Computed values

1. cubic SrTiO3 in Pm-3m: r2SCAN+rVV10 electrons' distance to the next band at their edge 0.00 eV, holes' least distance to the next band, among the states near their edge 0.00 eV, hole mass in the lightest direction 1.81 mₑ, hole mass in the heaviest direction 1.82 mₑ, distance from the holes' edge to the other spin's 0.00 eV, holes' distance to the next band at their edge 0.00 eV
2. LiNi2Cu3 in P4mm: r2SCAN+rVV10 bulk modulus 140 GPa
3. AsNb9O25 in I-4, #82: r2SCAN+rVV10 density 4.63 g/cm³, cohesive energy 6.64 eV/atom
4. γ-InSe: HSE06 hybrid DFT calculated least direct gap 1.15 eV, calculated band gap with spin-orbit coupling 1.12 eV [measured: smallest direct gap 1.35 eV (rhombohedral), band gap 1.32 eV (rhombohedral, indirect)]
5. (001) Al2BLaRu2 surface in P4/mmm, #123: r2SCAN meta-GGA (remark: on the La side of (001), O next to La, H to Al and La) energy of H2O's fragments side by side in r2SCAN -2.39 eV
6. Cd3O8V2 in Cmce, #64: HSE06 hybrid DFT calculated band gap 4.27 eV
7. Fe2Co2Al in R-3m: r2SCAN meta-GGA density 7.36 g/cm³, energy above competing phases 41 meV/atom, cohesive energy 4.75 eV/atom, states at Fermi level 0.41 per eV per atom
8. CrO48Sr24W7 in P-1, #2: r2SCANh calculated band gap 2.09 eV
9. Co2Sn2Th in P4/nmm, #129: r2SCAN meta-GGA volume 19.9 Å³/atom
10. CsNdCdTe3 in Cmcm: r2SCAN+rVV10 bulk modulus 21 GPa
11. Hf2MgNi9 in P4/mmm, #123: r2SCAN meta-GGA (remark: the magnetic order is undecided) largest atomic moment 0.56 μB, magnetisation 0.10 T, size of the spin polarisation at Fermi level 71 %, lead of parallel spins over the best other order 5 meV per magnetic atom
12. N2Y3 in P-3m1, #164: r2SCAN+D4 formation energy -1.59 eV/atom
13. In4NiSr in Cmcm, #63, face: (0 1 0): r2SCAN+rVV10 surface energy of the lowest termination of (010) 0.79 J/m²
14. Sc4AgAlSi4 in P4/m: r2SCAN meta-GGA magnetic moment 0.00 μB/atom
15. Ga5La3O14Zr in P321, #150: r2SCAN+U ΔSCF, scaled to measurement estimated energy of Ce³⁺'s lowest 4f-5d absorption 3.60 eV
16. stannite-type CdCu2S4Sn: an optimally tuned hybrid (PBE-based, with a spin-orbit correction) calculated excess of the least direct gap over the band gap, by the optimally tuned hybrid 0.00 eV
17. (20-1) Hf5RbTe8 surface in C2/m, #12: r2SCAN meta-GGA adsorption energy of whole H2O in r2SCAN -0.72 eV
18. Ag3P2S8Y in C2/c, #15: DD-r2SCANH with spin-orbit coupling calculated band gap 3.38 eV
19. forsterite (Mg2SiO4) in Pnma: r2SCAN meta-GGA density 3.25 g/cm³, energy above competing phases -27 meV/atom, cohesive energy 5.85 eV/atom [measured: density 3.27 g/cm³ (forsterite, printed as specific gravity)]
20. (111) Pd3Se4 surface in Fd-3m, #227: RPBE adsorption energy of H by RPBE 0.35 eV, adsorption energy of OH by RPBE 0.87 eV, adsorption energy of H less that of OH by RPBE -0.52 eV
21. (112) Be3Ru surface in I4/mmm, #139: r2SCAN meta-GGA adsorption energy of whole H2O in r2SCAN -0.54 eV
22. CuZn2GaTe4 in I-42m: HSE06+D3 calculated least direct gap 1.91 eV, calculated band gap with spin-orbit coupling 1.62 eV, density 5.98 g/cm³, energy above competing phases 4 meV/atom
23. HgN16Ti8Zn7 in P1, #1: r2SCANh volume 12.2 Å³/atom
24. B2CaHfO6 in R-3, #148, neutral O monovacancy: r2SCAN with the RPA's correction energy of a vacancy of O with the RPA's correction 6.84 eV
25. Li6Mn15O32 in C2/m, #12: r2SCAN+U largest atomic moment 3.38 μB, magnetisation 0.75 T, lead of parallel spins over the best other order -1 meV per magnetic atom
26. Ag2Ca3P4Zn2 in P-3m1, #164: r2SCAN meta-GGA volume 20.2 Å³/atom
27. (103) AgSe3Sn2 surface in Immm, #71: r2SCAN+rVV10 work function 4.70 eV
28. AlBr4Cs in Pnma, #62: HSE06 hybrid DFT calculated band gap 5.63 eV
29. MgTe3Zn2 in Cc, #9: r2SCAN meta-GGA formation energy -0.72 eV/atom
30. PtSc4Te in P21/m, #11, elements: metals: r2SCAN meta-GGA energy of the cheapest swap of two unlike atoms 0.80 eV
31. Fe7Ni2 in P-3m1, #164: r2SCAN meta-GGA volume 11.6 Å³/atom
32. (210) B2 RuZr surface in Pm-3m, #221: r2SCAN meta-GGA work function 3.71 eV